Computed values

SCAN0 run on ordered Rb₁.₅K₀.₅S (P4̄m2), bismuth at the sulfur position (BiS), 1 of 8 replaced (remark: doubtful) finished: calculated maximum bandgap in the neighbourhood of the Fermi energy = 1.752 eV
r²SCAN run on ordered CuInS₁.₅Te₀.₅ (C2), cadmium at the copper position (CdCu), 1 of 8 replaced finished: substitution energy E_sub = 0.38 eV
HSE06 run on Y6Rh2AlIn5Ge4 (Amm2) finished: calculated band gap E_g = 0.00 eV
PBEsol run on AlSiO₃, slab cut parallel to the (101̄0) plane, thickness ≈ 8 Å, indices referred to the ordered cell, S substituted for the outermost O finished: mean nearest-neighbor separation = 1.809 Å, thickness between the outermost atoms = 8.038 Å, separation between a replacement atom and the closest atom in the rest of the thin film = 2.154 Å
PET-MAD-S 1.6 (machine-learned potential) run on RbNaMg2Bi2 (P4mm) finished: VRH shear modulus G = 10.70 GPa, E_Hill = 26.14 GPa, stiffness matrix element C11 = 51.65 GPa, stiffness matrix element C12 = 2.37 GPa, stiffness matrix element C13 = 9.02 GPa, stiffness matrix element C33 = 15.10 GPa
LDA run on ZnSnSb2 (I-42d) (remark: doubtful: the k-points may have missed a band edge, or a crossing of bands) finished: calculated E_LUMO − E_HOMO = 0.104 eV
HSE03 run on Cd₄Zn₂Se₃Te₃ (P3m1) finished: calculated maximum bandgap in the neighbourhood of the Fermi energy = 0.978 eV, calculated E_LUMO − E_HOMO = 0.978 eV
r²SCAN run on L12 TiPt3 (Pm-3m) finished: a = 3.921 Å, density = 17.44 g/cc, mean nearest-neighbor separation = 2.772 Å, minimum nearest-neighbour distance = 2.772 Å; vs experiment: a = 3.898 Å (L1_2, 298 K)
TM run on Ti₃MoRh (Cmcm), (001)-oriented surface, film 8.8 angstroms in thickness finished: density of electronic states g(E) within roughly 0.2 eV on either side of the Fermi level = 0.924 states/eV per atom
r²SCAN run on SrZnRhSn2 (P4/nmm), (100) surface, 6.9 Å film (remark: doubtful) finished: density of electronic states g(E) within roughly 0.2 eV on either side of the Fermi level = 0.515 states/eV per atom
HSE06 run on CuAu-type NbIr, antimony at the iridium position (SbIr), 1 of 16 replaced finished: density of electronic states g(E) within roughly 0.4 eV on either side of the Fermi level = 0.569 states/eV per atom
PBEsol run on TaMo₂ (P4/mmm), (110)-oriented surface, film 9.0 angstroms in thickness finished: E_surf = 3.06 J m-2
LDA run on LaAl₂Si₂ (P3̄m1), neutral vacancy on the lanthanum sublattice (VLa), cell size N_atoms = 45 finished: density of electronic states g(E) within roughly 0.4 eV on either side of the Fermi level = 0.297 states/eV per atom
BEEF-vdW run on Ti5MnPt6 (Immm), (001) surface, 17.6 Å film finished: magnetic moment per atom = 0.23 μB/atom
MACE-MPA-0 (machine-learned potential) run on ScTiCu4Al2 (I41/amd), (110) surface, 8.6 Å film finished: E_surf = 1.56 J m-2
PET-OMAD-S (machine-learned potential) run on Ba₂Sr₂Zn (I4/mmm), (001)-oriented surface, film 13.4 angstroms in thickness finished: E_surf = 0.31 J m-2
r²SCAN run on Ta4MoC4 (I4/m) finished: density of electronic states g(E) within roughly 0.2 eV on either side of the Fermi level = 0.241 states/eV per atom
TASK run on Mg₃SSe₂ (Cc) (remark: doubtful) finished: harmonic mean of the directional hole effective masses = 0.934 mₑ
HSE12s run on Ag₂SiTe₃ (Cmc2₁) finished: calculated band gap E_g = 1.37 eV
mBEEF run on CaScIn₆ (P4/mmm), neutral vacancy on the scandium sublattice (VSc), cell size N_atoms = 32 finished: density of electronic states g(E) within roughly 0.4 eV on either side of the Fermi level = 0.471 states/eV per atom
PET-OMAD-S (machine-learned potential) run on HfZrTi2As2 (Cmcm) finished: K_0 = 131 GPa
r²SCAN run on BaSr3Pd (Pm-3m), neutral O interstitial, 35-atom cell, from the pure elements finished: ΔE_f = -5.11 eV
HSE06 run on SrCuO6I (P312) (remark: doubtful: two programs disagree under PBEsol) finished: calculated maximum bandgap in the neighbourhood of the Fermi energy = 2.698 eV, calculated E_LUMO − E_HOMO = 2.698 eV
PBEsol run on Ti₇Bi (I4/mmm), neutral vacancy on the titanium sublattice (VTi) (next to 4 Bi and 8 Ti), 32-atom supercell, Bi-rich conditions finished: ΔE_f = 0.31 eV